MgCu16Sr7O24 (P1, no. 1)
functional: r2SCAN+U
cell volume per atom: 13.0 Å³/atom

Al4CaBaSi4O16 (P-1, no. 2)
functional: DFT-r2SCAN
cell volume per atom: 13.7 Å³/atom

Al16In16MoSb31 (Cmm2, no. 35)
functional: r2SCAN+rVV10
cell volume per atom: 31.4 Å³/atom

KIr3O6 (P63/m)
functional: DFT-r2SCAN
cell volume per atom: 16.1 Å³/atom